rhombohedral RbKCl₂F₁₂ (space group R3̄) was studied in HSE06, where its calculated electronic band gap equals 4.66 eV.
Within LDA, orthorhombic Hg₃CdS₄ (space group Amm2) (on the lattice of Hg3ZnS4) is found to have a calculated electronic band gap of 0.00 eV.